Simulation summary

formula  symmetry  case  functional  remark  result
Mo3CP2  R32  O substituting for C, 1 in 4  DFT (PBE)  -  density of states within about 0.4 eV of the Fermi level 0.535 states/eV per atom
NbWS4  P-6m2  P substituting for S (next to 3 W), 1 in 16  optB88-vdW  doubtful  density of states within about 0.4 eV of the Fermi level 0.469 states/eV per atom
HfZrMo2Si2  Pmc21  -  vdW-DF-cx  -  density of states within about 0.4 eV of the Fermi level 0.463 states/eV per atom
Pd5InAs  P4/mmm  neutral As interstitial, 28-atom cell  DFT (PBEsol)  -  density of states within about 0.4 eV of the Fermi level 0.361 states/eV per atom
BaPtP  P213  Te substituting for P, 12.5% Te  DFT (PBEsol)  -  density of states within about 0.4 eV of the Fermi level 0.404 states/eV per atom
TiMoP2  Imm2  Cl on the P site (Cl_P) (next to 4 Mo and 2 Ti), 1 of 18 replaced  DFT (r2SCAN)  -  density of states within about 0.4 eV of the Fermi level 0.332 states/eV per atom
Zr4WC5  R-3m  neutral W-on-Zr antisite (site 1 of 2), 30-atom cell  WC  -  density of states within about 0.4 eV of the Fermi level 0.253 states/eV per atom
C15 ZrV2  Fd-3m  neutral vanadium antisite on the Zr site, 24-atom simulation cell  AM05  -  density of states within about 0.4 eV of the Fermi level 1.859 states/eV per atom
PdTeSe  P3m1  neutral H interstitial, 27-atom cell  DFT (PBE)  -  density of states within about 0.4 eV of the Fermi level 0.427 states/eV per atom
Ga4Sb3As  P-43m  -  DFT (PBE)  -  density of states within about 0.4 eV of the Fermi level 0.044 states/eV per atom; highest zone-centre vibration of the computed cell 218.2 cm⁻¹; energy of mixing from GaAs and GaSb in the F-43m structure 21.34 meV/atom
PdAu  R-3m  +1% biaxial epitaxial strain on (0001), i.e. {111} referred to the cubic parent cell  DFT (r2SCAN)  doubtful  density of states within about 0.4 eV of the Fermi level 0.610 states/eV per atom
Ni2Pt4Si3  Amm2  -  DFT (r2SCAN)  -  density of states within about 0.4 eV of the Fermi level 0.260 states/eV per atom
TiMo3S8  P-6m2  -  DFT-LDA  -  density of states within about 0.4 eV of the Fermi level 0.138 states/eV per atom
NiAs-type SnCu  -  neutral Sn antisite on the Cu site (Sn_Cu), 32-atom simulation cell  DFT-LDA  -  density of states within about 0.4 eV of the Fermi level 0.369 states/eV per atom
NbV2WSi8  Pmmm  Mn on the vanadium site (Mn_V), 1 of 4 replaced  DFT (r2SCAN)  -  density of states within about 0.4 eV of the Fermi level 0.306 states/eV per atom
YNi2B2C  I4/mmm  neutral B monovacancy (V_B), 30-atom simulation cell  r2SCAN+rVV10  -  density of states within about 0.4 eV of the Fermi level 0.299 states/eV per atom
alpha-WB  I41/amd  (110) surface, film thickness 5.6 Å  DFT (r2SCAN)  -  density of states within about 0.4 eV of the Fermi level 0.419 states/eV per atom
zeta′-Au5Sn  -  -  PW91  -  density of states within about 0.4 eV of the Fermi level 0.291 states/eV per atom
Hf5TiMo2N4  C2  -  rSCAN  -  density of states within about 0.4 eV of the Fermi level 0.537 states/eV per atom
Fe2W  P63/mmc  -  revPBE  doubtful  density of states within about 0.4 eV of the Fermi level 1.038 states/eV per atom; spin polarisation near the Fermi level 10.21 %; largest spin moment on one atom 1.316 μB
TaHfC2  P-6m2  neutral C monovacancy (V_C) (next to 2 Hf and 3 Ta), 32-atom simulation cell  DFT (PBE)  -  density of states within about 0.4 eV of the Fermi level 0.345 states/eV per atom
HfNbAlC  P-3m1  Sc on the Hf site (Sc_Hf), 25% Sc-doped  DFT (PBEsol)  -  density of states within about 0.4 eV of the Fermi level 0.403 states/eV per atom
Ir  -  -  DFT (r2SCAN)  -  density of states within about 0.4 eV of the Fermi level 0.846 states/eV per atom
WMo2VS8  Imm2  neutral S monovacancy (v_S) (site 2 of 4), 24-atom simulation cell  r2SCAN+D3(BJ)-ATM  -  density of states within about 0.4 eV of the Fermi level 0.172 states/eV per atom; spin polarisation near the Fermi level -6.99 %; net spin moment of the cell 1.609 μB; largest spin moment on one atom 0.591 μB